Relaxed structures from a DFT study of N on Si's site at the Si core of the basal 30° Shockley partial in SiC (P63mc)

They can include metastable forms and reference structures, such as a clean host or a free molecule. Learned potentials proposed many of the starting structures, and made any amorphous part.

The defect in the dipole's cell (C448NSi447, net moment 1 μB), relaxed in r2SCAN:
896
Lattice="19.1785 -20.1684 -0.681 18.2296 20.1684 0.7312 0 0 12.3107" pbc="T T T"
C 20.71 -0.306 0.017
Si 11.869 0.264 0.049
Si 17.146 0.312 0.036
Si 20.823 -2.194 0.138
C 15.396 -0.331 0.091
C 17.27 -17.957 0.184
Si 20.835 -17.331 0.19
C 20.887 -15.44 0.245
C 20.901 -5.347 0.243
Si 19.109 -4.726 0.232
C 19.057 -2.831 0.162
C 24.477 -2.737 0.191
Si 15.493 -2.22 0.196
Si 26.279 -2.058 0.215
C 15.552 -15.436 0.282
Si 19.113 -14.808 0.256
C 19.141 -12.912 0.289
C 24.501 -12.923 0.312
Si 15.584 -12.291 0.325
Si 20.926 -12.286 0.29
C 15.592 -10.406 0.326
C 20.933 -10.394 0.302
Si 17.369 -9.772 0.302
Si 22.715 -9.756 0.322
C 17.363 -7.879 0.286
C 22.709 -7.852 0.317
Si 15.583 -7.263 0.301
Si 20.921 -7.238 0.284
C 15.563 -5.377 0.274
Si 13.783 -4.759 0.314
Si 24.496 -4.661 0.278
C 13.743 -2.865 0.278
Si 10.25 -2.32 0.339
C 13.805 -12.909 0.367
C 10.257 -10.399 0.431
C 26.288 -10.399 0.382
Si 12.036 -9.781 0.379
Si 28.071 -9.764 0.447
C 12.033 -7.898 0.359
Si 10.253 -7.29 0.42
Si 26.288 -7.202 0.388
C 10.25 -5.417 0.424
C 26.289 -5.288 0.355
N 27.294 0.731 0.387
C 28.068 -7.852 0.472
Si 8.48 -4.787 0.497
Si 29.897 -4.699 0.535
C 8.487 -2.909 0.536
C 31.675 -5.352 0.588
C 29.94 -2.81 0.593
Si 4.999 -2.222 0.648
Si 8.667 0.247 0.592
C 3.221 -2.845 0.662
Si 31.747 -2.186 0.674
C 5.074 -0.327 0.746
C 31.867 -0.291 0.822
Si 3.325 0.313 0.773
Si 30.102 0.349 0.843
Si 35.421 0.32 0.828
C 3.425 2.204 0.869
Si 7.05 2.788 0.936
C 8.847 2.115 0.989
C 30.195 2.245 1.011
Si 33.739 2.843 0.952
C 7.089 4.687 0.994
Si 5.303 5.341 0.962
Si 7.111 7.864 1.038
Si 10.697 5.298 1.122
Si 32.016 5.37 1.069
C 10.689 7.213 1.123
Si 28.479 2.969 1.172
C 28.478 4.815 1.171
C 26.705 7.293 1.241
Si 12.471 7.854 1.205
Si 28.486 7.896 1.178
C 12.464 9.754 1.213
Si 24.926 10.396 1.232
C 24.929 12.277 1.226
Si 12.473 12.924 1.242
C 12.496 4.684 1.26
C 23.167 4.764 1.336
Si 16.074 5.35 1.331
Si 26.702 5.418 1.255
C 16.05 7.246 1.285
C 21.379 7.269 1.315
Si 17.825 7.878 1.307
Si 23.15 7.897 1.291
C 17.817 9.766 1.293
C 23.148 9.776 1.27
Si 14.248 10.39 1.26
Si 19.596 10.4 1.294
C 14.254 12.291 1.278
C 19.604 12.293 1.3
Si 17.828 12.916 1.306
Si 23.159 12.907 1.271
C 17.854 14.805 1.335
C 23.175 14.79 1.3
Si 16.082 15.439 1.332
Si 21.411 15.431 1.335
C 14.34 2.189 1.426
C 19.702 2.218 1.438
C 24.944 2.276 1.357
Si 12.523 2.785 1.356
Si 17.914 2.838 1.433
Si 23.19 2.882 1.396
C 17.862 4.727 1.364
Si 21.393 5.38 1.352
C 16.133 17.334 1.39
Si 17.922 17.964 1.41
C 23.31 -0.291 1.55
Si 19.806 0.323 1.543
Si 25.007 0.392 1.471
C 18.003 19.859 1.488
C 18.059 -0.321 1.58
Si 14.453 0.297 1.604
C 19.931 -17.958 1.714
Si 18.166 -17.328 1.731
C 16.396 -2.847 1.735
C 21.737 -2.817 1.698
Si 18.152 -2.21 1.69
Si 23.507 -2.168 1.697
C 12.663 -0.353 1.697
C 18.215 -15.439 1.789
Si 16.445 -14.806 1.821
Si 21.792 -14.813 1.794
C 21.819 -12.913 1.826
Si 18.251 -12.289 1.833
Si 23.606 -12.29 1.849
C 18.26 -10.401 1.84
Si 20.039 -9.765 1.838
C 14.695 -7.884 1.849
C 20.032 -7.868 1.824
Si 18.249 -7.252 1.817
C 18.228 -5.364 1.782
C 23.591 -5.315 1.814
Si 16.443 -4.74 1.795
Si 21.787 -4.711 1.776
C 27.214 -2.715 1.819
Si 12.829 -2.236 1.81
C 16.471 -12.914 1.854
Si 12.922 -12.282 1.917
C 12.927 -10.403 1.909
C 23.611 -10.391 1.867
Si 14.702 -9.775 1.868
Si 25.394 -9.754 1.911
C 25.39 -7.84 1.916
Si 12.914 -7.27 1.886
Si 23.602 -7.217 1.857
C 12.895 -5.383 1.87
Si 11.114 -4.762 1.946
Si 27.195 -4.647 1.9
Si 9.364 -9.78 1.98
C 9.363 -7.904 1.965
Si 7.59 -7.279 2.025
Si 28.966 -7.221 2.028
C 7.599 -5.404 2.046
C 28.976 -5.317 2.043
C 11.068 -2.835 1.952
Si 5.839 -4.751 2.105
Si 32.581 -4.719 2.149
Si 7.666 -2.26 2.117
Si 29.041 -2.148 2.115
C 5.877 -2.857 2.162
C 32.632 -2.823 2.212
Si 2.349 -2.208 2.211
C 7.827 -0.368 2.195
Si 27.568 0.586 2.233
Si 34.43 -2.2 2.255
C 2.42 -0.313 2.289
Si 0.667 0.319 2.309
Si 6.026 0.287 2.275
C 29.189 -0.264 2.369
C 34.515 -0.305 2.353
Si 32.751 0.329 2.379
C 6.125 2.175 2.442
Si 4.344 2.821 2.426
C 32.842 2.219 2.485
C 4.394 4.715 2.484
Si 9.78 2.727 2.619
Si 31.089 2.857 2.554
C 9.79 4.646 2.625
C 31.121 4.746 2.613
Si 8 5.311 2.558
C 8.007 7.224 2.583
C 27.603 2.357 2.711
Si 29.366 5.408 2.704
C 29.373 7.286 2.709
Si 9.792 7.852 2.651
C 9.787 9.758 2.677
Si 11.569 10.394 2.743
Si 25.835 2.929 2.843
C 25.82 4.797 2.813
Si 13.393 5.329 2.801
C 13.374 7.231 2.76
C 24.04 7.285 2.829
Si 15.153 7.867 2.811
Si 25.815 7.902 2.786
C 15.143 9.76 2.806
C 20.485 9.772 2.833
C 25.815 9.775 2.764
Si 16.925 10.395 2.829
Si 22.261 10.403 2.813
C 11.57 12.302 2.767
C 16.932 12.292 2.84
C 22.268 12.29 2.813
Si 15.152 12.917 2.826
Si 20.496 12.915 2.839
C 11.607 2.135 2.898
C 15.189 4.713 2.871
C 20.52 4.74 2.903
Si 18.74 5.363 2.896
Si 24.046 5.402 2.857
C 18.718 7.257 2.853
Si 20.49 7.887 2.851
C 15.178 14.808 2.855
C 20.518 14.802 2.868
Si 18.75 15.436 2.883
C 18.796 17.33 2.939
C 26.046 -0.227 2.97
C 17.036 2.206 2.982
C 22.337 2.236 2.952
Si 15.237 2.824 2.954
Si 20.563 2.852 2.967
C 15.404 -0.335 3.136
C 20.689 -0.31 3.106
Si 17.15 0.31 3.095
Si 22.428 0.342 3.069
C 19.052 -2.833 3.243
Si 20.816 -2.197 3.218
C 17.268 -17.956 3.259
Si 20.836 -17.331 3.265
C 20.888 -15.44 3.322
Si 19.113 -14.808 3.333
C 15.564 -5.378 3.349
C 20.9 -5.349 3.322
Si 19.107 -4.728 3.31
C 13.744 -2.869 3.335
C 24.452 -2.776 3.266
Si 15.493 -2.224 3.262
Si 26.238 -2.104 3.277
Si 11.793 0.253 3.298
C 15.551 -15.435 3.359
C 13.804 -12.908 3.444
C 19.141 -12.912 3.367
C 24.499 -12.92 3.389
Si 15.584 -12.29 3.401
Si 20.926 -12.287 3.367
C 15.592 -10.406 3.401
C 20.933 -10.394 3.379
Si 17.369 -9.772 3.38
Si 22.715 -9.757 3.399
C 12.034 -7.898 3.437
C 17.363 -7.879 3.362
C 22.709 -7.854 3.392
Si 15.583 -7.263 3.378
Si 20.92 -7.24 3.362
C 26.285 -5.293 3.431
Si 13.784 -4.761 3.387
Si 24.483 -4.68 3.356
C 10.257 -10.396 3.511
C 26.288 -10.399 3.459
Si 12.037 -9.78 3.455
Si 28.071 -9.765 3.525
C 28.067 -7.853 3.549
Si 10.254 -7.292 3.489
Si 26.287 -7.206 3.465
C 10.249 -5.42 3.494
Si 8.477 -4.793 3.586
Si 29.892 -4.691 3.611
C 8.475 -2.919 3.646
Si 10.23 -2.319 3.599
C 31.671 -5.346 3.664
C 3.222 -2.844 3.733
C 29.929 -2.788 3.669
Si 5.001 -2.222 3.717
Si 31.742 -2.184 3.753
C 5.084 -0.327 3.789
Si 3.33 0.313 3.829
Si 8.595 0.262 3.841
C 31.828 -0.29 3.899
Si 35.42 0.322 3.901
C 3.428 2.203 3.944
Si 30.06 0.359 3.953
Si 7.036 2.804 4.021
Si 33.737 2.845 4.028
Si 5.299 5.346 4.04
C 8.812 2.138 4.085
C 30.194 2.24 4.095
C 7.081 4.697 4.073
Si 32.015 5.37 4.146
Si 7.111 7.864 4.116
C 10.219 -0.508 4.162
Si 28.464 2.915 4.235
Si 10.699 5.298 4.196
C 10.689 7.213 4.199
C 12.502 4.688 4.331
C 28.477 4.792 4.253
Si 26.707 5.415 4.332
C 26.707 7.293 4.318
Si 12.472 7.853 4.282
Si 28.485 7.9 4.259
C 12.464 9.754 4.291
C 23.149 9.777 4.348
Si 14.248 10.391 4.337
Si 24.926 10.398 4.31
C 24.93 12.279 4.303
Si 12.471 12.926 4.319
Si 23.159 12.908 4.347
C 24.991 2.268 4.406
Si 12.536 2.795 4.428
C 17.86 4.726 4.443
C 23.176 4.757 4.411
Si 16.073 5.349 4.409
Si 21.399 5.376 4.428
C 16.05 7.246 4.363
C 21.381 7.267 4.392
Si 17.825 7.877 4.385
Si 23.151 7.898 4.369
C 17.817 9.766 4.371
Si 19.596 10.4 4.373
C 14.252 12.293 4.355
C 19.604 12.293 4.378
Si 17.828 12.916 4.384
C 17.854 14.805 4.413
C 23.175 14.791 4.373
Si 16.082 15.439 4.408
Si 21.411 15.431 4.41
Si 25.115 0.378 4.499
C 14.357 2.19 4.499
C 19.697 2.217 4.52
Si 17.91 2.836 4.514
Si 23.216 2.87 4.462
C 16.134 17.334 4.465
Si 17.923 17.964 4.487
C 23.363 -0.282 4.597
Si 19.793 0.321 4.628
C 18.002 19.86 4.565
C 18.04 -0.32 4.664
Si 14.538 0.296 4.667
C 19.934 -17.959 4.79
Si 18.167 -17.329 4.808
C 16.385 -2.844 4.815
C 21.736 -2.816 4.774
Si 18.145 -2.209 4.769
Si 23.508 -2.168 4.768
C 12.849 -0.368 4.754
C 18.214 -15.439 4.866
Si 16.444 -14.806 4.899
Si 21.789 -14.809 4.872
C 16.469 -12.913 4.932
C 21.817 -12.911 4.904
Si 18.251 -12.289 4.911
Si 23.606 -12.29 4.927
C 18.259 -10.401 4.918
C 23.61 -10.391 4.945
Si 14.706 -9.781 4.946
Si 20.039 -9.765 4.916
C 14.706 -7.897 4.927
C 20.031 -7.869 4.903
Si 18.247 -7.252 4.896
Si 23.6 -7.225 4.936
C 12.929 -5.423 4.947
C 18.224 -5.363 4.861
C 23.586 -5.329 4.893
Si 16.438 -4.739 4.874
Si 21.787 -4.712 4.854
C 27.196 -2.724 4.892
Si 12.875 -2.263 4.884
Si 12.921 -12.282 4.995
C 12.927 -10.403 4.987
Si 25.394 -9.755 4.989
C 9.366 -7.897 5.045
C 25.39 -7.842 4.994
Si 12.93 -7.291 4.964
Si 11.155 -4.841 5.02
Si 27.189 -4.652 4.977
C 11.168 -3.011 5.022
Si 9.367 -9.779 5.06
Si 7.589 -7.282 5.105
Si 28.966 -7.221 5.105
C 7.591 -5.409 5.127
C 28.974 -5.316 5.118
Si 5.83 -4.758 5.183
Si 32.583 -4.721 5.224
C 5.844 -2.871 5.241
Si 7.603 -2.253 5.199
Si 29.021 -2.144 5.205
C 32.636 -2.825 5.283
Si 2.356 -2.208 5.288
Si 34.433 -2.201 5.328
C 7.615 -0.359 5.295
C 2.44 -0.313 5.364
C 34.519 -0.305 5.42
Si 0.677 0.318 5.383
Si 5.929 0.303 5.366
Si 32.76 0.33 5.442
C 29.152 -0.259 5.484
C 6.101 2.189 5.522
Si 4.333 2.833 5.506
C 32.843 2.219 5.559
Si 31.09 2.858 5.631
C 4.388 4.723 5.563
Si 8.002 5.312 5.635
Si 9.799 2.74 5.687
C 9.796 4.653 5.702
C 31.122 4.745 5.691
C 8.007 7.224 5.661
Si 9.792 7.851 5.729
C 27.585 2.369 5.791
Si 29.366 5.408 5.775
C 13.373 7.229 5.839
C 29.374 7.286 5.787
C 9.787 9.757 5.754
C 25.816 9.776 5.842
Si 11.569 10.394 5.82
C 11.57 12.302 5.844
C 10.245 -0.517 5.901
Si 25.834 2.928 5.915
C 25.818 4.797 5.89
Si 13.391 5.326 5.882
Si 24.048 5.401 5.933
C 18.72 7.256 5.931
C 24.04 7.284 5.906
Si 15.152 7.866 5.889
Si 20.492 7.886 5.929
Si 25.816 7.902 5.863
C 15.143 9.759 5.883
C 20.485 9.771 5.91
Si 16.924 10.395 5.907
Si 22.262 10.403 5.891
C 16.932 12.291 5.918
C 22.269 12.292 5.891
Si 15.153 12.916 5.904
Si 20.496 12.916 5.917
C 15.179 14.808 5.931
C 20.52 14.803 5.945
C 25.944 -0.283 6.049
C 11.637 2.153 5.957
C 22.358 2.232 6.022
Si 15.234 2.822 6.036
Si 20.576 2.848 6.041
C 15.187 4.712 5.952
C 20.526 4.737 5.979
Si 18.743 5.362 5.973
Si 18.751 15.437 5.96
C 18.8 17.331 6.015
Si 22.462 0.339 6.129
Si 27.587 0.548 6.139
C 17.033 2.206 6.066
C 15.397 -0.331 6.249
C 20.712 -0.309 6.177
Si 11.869 0.264 6.204
Si 17.147 0.311 6.196
C 17.269 -17.957 6.336
Si 20.834 -17.331 6.344
C 19.055 -2.832 6.319
C 24.434 -2.796 6.344
Si 20.821 -2.197 6.295
C 15.548 -15.436 6.437
C 20.887 -15.44 6.4
Si 19.112 -14.808 6.411
C 19.141 -12.912 6.444
Si 20.925 -12.287 6.445
C 17.363 -7.88 6.442
Si 20.921 -7.241 6.44
C 15.564 -5.378 6.43
C 20.9 -5.35 6.4
Si 19.108 -4.727 6.387
Si 24.476 -4.691 6.434
C 13.744 -2.865 6.434
Si 15.494 -2.22 6.353
Si 26.21 -2.135 6.352
C 13.801 -12.911 6.524
C 24.501 -12.923 6.467
Si 15.582 -12.292 6.481
C 15.591 -10.407 6.482
C 20.933 -10.395 6.458
C 26.288 -10.4 6.537
Si 12.036 -9.783 6.535
Si 17.369 -9.773 6.459
Si 22.715 -9.758 6.478
C 12.033 -7.899 6.515
C 22.708 -7.856 6.472
Si 15.583 -7.264 6.457
Si 26.287 -7.207 6.544
C 26.283 -5.294 6.51
Si 13.783 -4.759 6.47
Si 10.251 -2.321 6.494
C 10.258 -10.404 6.591
Si 28.071 -9.765 6.602
C 28.068 -7.853 6.626
Si 10.254 -7.291 6.577
C 10.25 -5.418 6.579
C 31.675 -5.35 6.741
Si 8.48 -4.788 6.653
Si 29.897 -4.698 6.686
C 8.487 -2.909 6.691
C 29.942 -2.802 6.737
Si 8.667 0.247 6.747
C 3.221 -2.845 6.817
Si 4.999 -2.222 6.804
Si 31.757 -2.193 6.827
C 5.074 -0.327 6.901
Si 3.325 0.313 6.928
C 31.884 -0.299 6.967
Si 30.146 0.339 7.034
Si 35.424 0.321 6.973
C 3.425 2.204 7.024
C 8.847 2.115 7.144
Si 7.05 2.788 7.091
Si 33.737 2.844 7.105
C 7.089 4.687 7.149
Si 5.302 5.341 7.117
C 30.201 2.236 7.173
Si 32.011 5.367 7.226
Si 7.111 7.864 7.194
Si 28.477 2.956 7.315
C 28.483 4.811 7.334
Si 10.697 5.298 7.277
C 10.689 7.213 7.278
Si 28.486 7.888 7.341
C 12.496 4.684 7.415
Si 26.706 5.414 7.409
C 16.051 7.246 7.44
C 26.705 7.29 7.396
Si 12.471 7.854 7.36
Si 23.152 7.896 7.447
C 12.464 9.754 7.368
C 17.817 9.766 7.448
C 23.149 9.775 7.426
Si 14.248 10.39 7.415
Si 19.596 10.4 7.45
Si 24.927 10.395 7.389
C 14.254 12.291 7.433
C 24.929 12.277 7.382
Si 12.473 12.924 7.397
Si 23.159 12.907 7.427
C 24.998 2.253 7.487
Si 12.523 2.785 7.511
Si 23.224 2.866 7.541
C 17.864 4.726 7.519
C 23.18 4.753 7.488
Si 16.076 5.35 7.486
Si 21.402 5.373 7.506
C 21.382 7.265 7.47
Si 17.826 7.877 7.462
C 19.604 12.293 7.455
Si 17.828 12.916 7.461
C 17.854 14.805 7.489
C 23.175 14.79 7.456
Si 16.082 15.438 7.485
Si 21.411 15.431 7.49
C 16.135 17.334 7.541
Si 25.081 0.354 7.607
C 14.339 2.189 7.582
C 19.707 2.217 7.595
Si 17.917 2.837 7.59
Si 17.924 17.964 7.562
C 18.005 19.86 7.638
C 18.067 -0.321 7.74
C 23.351 -0.294 7.697
Si 19.818 0.322 7.704
Si 18.155 -2.209 7.847
Si 14.453 0.297 7.76
C 19.93 -17.959 7.868
Si 18.166 -17.329 7.886
C 18.214 -15.44 7.944
Si 21.792 -14.813 7.949
C 18.229 -5.363 7.939
Si 21.786 -4.713 7.933
C 16.398 -2.846 7.892
C 21.735 -2.818 7.856
Si 23.507 -2.179 7.851
C 12.663 -0.354 7.853
Si 16.445 -14.808 7.976
C 16.47 -12.915 8.01
C 21.819 -12.913 7.982
Si 18.251 -12.29 7.989
Si 23.606 -12.289 8.004
C 18.26 -10.401 7.995
C 23.61 -10.391 8.023
Si 14.7 -9.778 8.024
Si 20.039 -9.765 7.994
C 14.694 -7.886 8.005
C 20.033 -7.868 7.982
Si 12.913 -7.271 8.042
Si 18.249 -7.252 7.974
Si 23.601 -7.224 8.016
C 12.895 -5.384 8.025
C 23.586 -5.329 7.976
Si 16.444 -4.74 7.951
C 27.212 -2.716 7.968
Si 12.829 -2.236 7.965
Si 12.917 -12.292 8.076
C 12.923 -10.411 8.066
Si 9.364 -9.783 8.136
Si 25.395 -9.755 8.067
C 9.363 -7.906 8.121
C 25.391 -7.841 8.074
Si 11.114 -4.762 8.101
Si 27.195 -4.65 8.055
C 11.068 -2.835 8.108
Si 7.59 -7.28 8.181
Si 28.967 -7.223 8.182
C 7.599 -5.404 8.202
C 28.978 -5.319 8.194
Si 5.839 -4.751 8.26
Si 32.585 -4.724 8.303
C 5.877 -2.857 8.317
Si 7.666 -2.26 8.272
Si 29.064 -2.165 8.282
C 32.64 -2.83 8.362
Si 2.348 -2.208 8.366
Si 34.437 -2.202 8.407
C 7.827 -0.368 8.35
C 2.42 -0.313 8.443
Si 6.025 0.287 8.431
C 34.537 -0.308 8.499
Si 0.666 0.319 8.463
Si 32.785 0.327 8.525
Si 27.649 0.527 8.501
C 29.295 -0.303 8.574
C 6.125 2.175 8.598
C 32.847 2.217 8.639
Si 4.343 2.821 8.581
C 4.394 4.715 8.64
Si 31.09 2.851 8.716
Si 8 5.311 8.713
C 8.007 7.224 8.738
Si 9.78 2.727 8.775
C 9.79 4.646 8.78
C 31.12 4.737 8.775
Si 9.792 7.851 8.806
C 9.787 9.757 8.832
C 27.617 2.338 8.883
Si 29.355 5.37 8.88
C 13.374 7.231 8.915
C 29.367 7.261 8.878
Si 25.818 7.894 8.943
C 25.815 9.769 8.921
Si 11.57 10.394 8.898
C 11.571 12.301 8.921
Si 25.855 2.915 8.995
C 15.189 4.713 9.025
C 25.826 4.786 8.965
Si 13.394 5.329 8.956
Si 24.053 5.395 9.011
C 18.72 7.255 9.009
C 24.042 7.279 8.984
Si 15.153 7.866 8.966
Si 20.492 7.885 9.006
C 15.144 9.759 8.961
C 20.485 9.771 8.988
Si 16.925 10.395 8.984
Si 22.261 10.402 8.969
C 16.933 12.291 8.995
C 22.268 12.29 8.968
Si 15.154 12.915 8.981
Si 20.496 12.915 8.994
C 15.181 14.806 9.009
C 20.518 14.802 9.023
Si 18.75 15.436 9.038
C 11.606 2.135 9.053
C 17.036 2.206 9.137
C 22.36 2.232 9.1
Si 15.238 2.824 9.109
Si 20.577 2.848 9.118
C 20.526 4.736 9.057
Si 18.744 5.361 9.051
C 18.796 17.33 9.093
C 26.071 -0.243 9.164
Si 22.476 0.34 9.227
C 15.406 -0.335 9.291
C 20.722 -0.307 9.267
Si 17.152 0.311 9.251
C 17.271 -17.958 9.415
Si 20.835 -17.332 9.421
C 19.058 -2.83 9.401
C 24.457 -2.779 9.42
Si 15.494 -2.223 9.417
Si 20.826 -2.195 9.377
Si 26.247 -2.111 9.439
C 15.552 -15.437 9.514
C 20.888 -15.441 9.478
Si 19.113 -14.809 9.488
C 19.141 -12.912 9.522
C 24.499 -12.92 9.545
Si 20.926 -12.287 9.522
C 20.933 -10.394 9.535
Si 17.369 -9.773 9.535
C 17.363 -7.88 9.517
Si 15.583 -7.264 9.533
Si 20.921 -7.239 9.52
C 15.564 -5.378 9.504
C 20.902 -5.347 9.481
Si 13.784 -4.761 9.542
Si 19.109 -4.726 9.467
Si 24.485 -4.68 9.511
C 13.745 -2.869 9.491
Si 11.792 0.253 9.453
C 13.806 -12.912 9.601
Si 15.584 -12.292 9.557
C 15.592 -10.407 9.557
C 26.288 -10.399 9.615
Si 12.035 -9.783 9.611
Si 22.716 -9.757 9.557
C 12.033 -7.9 9.592
C 22.71 -7.853 9.553
Si 10.253 -7.292 9.644
Si 26.289 -7.203 9.622
C 10.248 -5.421 9.65
C 26.289 -5.288 9.589
C 10.255 -10.401 9.666
Si 28.071 -9.765 9.68
C 28.069 -7.852 9.704
Si 8.477 -4.793 9.741
C 31.678 -5.354 9.82
Si 29.9 -4.705 9.766
C 8.475 -2.92 9.802
C 29.949 -2.82 9.82
Si 10.23 -2.319 9.754
C 3.221 -2.844 9.889
Si 5 -2.222 9.873
Si 31.76 -2.194 9.908
C 5.083 -0.327 9.945
C 31.912 -0.305 10.045
Si 3.329 0.312 9.985
Si 8.594 0.262 9.996
Si 30.163 0.33 10.106
Si 35.425 0.319 10.059
C 3.427 2.203 10.099
C 8.812 2.138 10.24
Si 7.035 2.804 10.176
Si 33.74 2.842 10.184
C 7.081 4.697 10.229
Si 5.299 5.346 10.195
C 10.218 -0.508 10.317
C 30.214 2.214 10.26
Si 32.017 5.367 10.303
Si 7.111 7.864 10.272
Si 10.699 5.298 10.351
C 10.69 7.213 10.354
Si 12.472 7.853 10.438
Si 28.483 7.893 10.417
C 12.465 9.754 10.447
Si 28.45 2.785 10.455
C 12.502 4.688 10.486
C 28.459 4.711 10.454
Si 26.706 5.388 10.495
C 16.05 7.245 10.518
C 21.382 7.266 10.548
C 26.709 7.275 10.476
Si 17.826 7.877 10.54
Si 23.152 7.895 10.524
C 17.817 9.766 10.526
C 23.149 9.775 10.503
Si 14.249 10.39 10.493
Si 19.596 10.4 10.527
Si 24.926 10.396 10.465
C 14.255 12.29 10.511
C 19.604 12.293 10.533
C 24.93 12.278 10.458
Si 12.475 12.922 10.475
Si 17.828 12.916 10.539
Si 23.159 12.908 10.502
C 23.175 14.791 10.529
C 25.001 2.284 10.563
Si 12.536 2.796 10.582
Si 23.222 2.871 10.616
C 17.862 4.725 10.597
C 23.178 4.756 10.566
Si 16.074 5.349 10.564
Si 21.401 5.375 10.583
C 17.854 14.805 10.568
Si 16.082 15.438 10.564
Si 21.411 15.431 10.565
C 16.134 17.333 10.622
Si 17.923 17.964 10.643
Si 25.187 0.412 10.696
C 14.356 2.19 10.653
C 19.701 2.217 10.67
Si 17.913 2.836 10.667
C 18.005 19.859 10.722
C 18.044 -0.319 10.817
C 23.423 -0.273 10.783
Si 14.537 0.296 10.822
Si 19.801 0.322 10.779
C 19.934 -17.96 10.947
C 21.752 -2.807 10.934
Si 18.147 -2.208 10.924
Si 23.53 -2.157 10.926
C 12.848 -0.368 10.909
Si 18.167 -17.331 10.965
C 18.216 -15.44 11.022
Si 21.789 -14.809 11.028
C 18.225 -5.362 11.016
Si 16.438 -4.738 11.029
Si 21.793 -4.706 11.011
C 16.386 -2.843 10.97
Si 12.875 -2.263 11.039
Si 16.446 -14.807 11.054
C 16.47 -12.914 11.088
C 21.817 -12.911 11.06
Si 12.921 -12.285 11.149
Si 18.252 -12.289 11.066
Si 23.606 -12.29 11.083
C 12.926 -10.405 11.142
C 18.26 -10.401 11.073
C 23.611 -10.391 11.102
Si 14.706 -9.782 11.102
Si 20.039 -9.765 11.071
Si 25.395 -9.753 11.145
C 14.705 -7.898 11.082
C 20.031 -7.868 11.059
Si 12.93 -7.291 11.119
Si 18.247 -7.251 11.051
Si 23.604 -7.217 11.095
C 12.928 -5.423 11.102
C 23.594 -5.315 11.056
Si 27.196 -4.64 11.137
C 27.211 -2.702 11.052
Si 9.365 -9.778 11.213
C 9.365 -7.897 11.199
C 25.391 -7.839 11.151
Si 11.155 -4.841 11.175
C 11.168 -3.011 11.177
Si 7.589 -7.281 11.259
Si 28.966 -7.221 11.261
C 7.591 -5.408 11.282
C 28.977 -5.317 11.275
Si 5.829 -4.757 11.338
Si 29.052 -2.147 11.348
Si 32.584 -4.724 11.383
C 5.844 -2.871 11.397
C 32.637 -2.829 11.446
Si 7.603 -2.253 11.354
Si 2.355 -2.208 11.444
Si 34.434 -2.202 11.488
C 7.615 -0.358 11.45
C 2.439 -0.313 11.521
Si 0.675 0.318 11.542
Si 5.929 0.303 11.522
C 29.373 -0.344 11.597
C 34.531 -0.308 11.586
Si 32.775 0.325 11.611
C 6.101 2.189 11.678
C 32.851 2.217 11.718
Si 4.333 2.833 11.661
C 4.388 4.723 11.718
Si 9.799 2.741 11.842
Si 31.098 2.855 11.788
C 31.126 4.744 11.846
Si 8.002 5.312 11.79
C 8.007 7.224 11.816
C 9.796 4.654 11.857
Si 29.366 5.396 11.93
C 29.373 7.277 11.939
Si 9.792 7.851 11.884
C 9.787 9.757 11.91
Si 13.391 5.326 12.037
C 13.373 7.229 11.994
Si 15.152 7.866 12.044
Si 25.817 7.897 12.017
C 15.143 9.758 12.039
C 25.816 9.773 11.996
Si 11.569 10.394 11.975
Si 22.262 10.403 12.046
C 11.57 12.301 11.999
C 22.269 12.291 12.046
C 10.245 -0.517 12.056
C 11.637 2.153 12.113
C 27.497 2.161 12.111
Si 25.798 2.917 12.109
C 15.187 4.713 12.106
C 20.523 4.739 12.134
C 25.817 4.785 12.054
Si 18.742 5.363 12.127
Si 24.044 5.398 12.091
C 18.719 7.257 12.086
C 24.04 7.281 12.062
Si 20.49 7.887 12.083
C 20.485 9.772 12.065
Si 16.925 10.395 12.062
C 16.932 12.291 12.073
Si 15.154 12.915 12.059
Si 20.496 12.916 12.072
C 15.18 14.807 12.088
C 20.519 14.803 12.101
Si 18.751 15.437 12.116
C 17.033 2.206 12.218
C 22.353 2.237 12.175
Si 15.234 2.823 12.19
Si 20.572 2.851 12.194
C 18.799 17.331 12.172
C 26.08 -0.111 12.316
Si 22.459 0.344 12.284
